L12 GaNi₃ | GGA-PBEsol | density of states within about 0.2 eV of the Fermi level 0.932 states/eV per atom | mean Fermi velocity 2.365 10⁵ m/s | spin polarisation near the Fermi level -40.67 % | largest spin moment on one atom 0.258 μB | Drude plasma energy (mean over directions) 4.359 eV | resistivity times mean free path, ρλ (mean over directions) 9.406 10⁻¹⁶ Ω m²